{"formula": "cubic Ba3NBi", "sg": "Pm-3m, No. 221", "case": "C_N, 14.3% C", "xc": "GGA-PBEsol", "remark": "doubtful", "maximum spin magnetic moment on a single atom [μ_B]": 0.529}